Simulation summary

Crystal, Method, Remark, Reaction energy at infinite separation of the adsorbed species [eV]
Al(CH3CH(CH2)CH3)2I* → Al(CH3CH(CH2)CH3)2* + I* on the Al/Sc-terminated Al3Sc(111) surface, rev-vdW-DF2, this method puts whole depositions too far uphill; an adsorbate has partly split, -0.20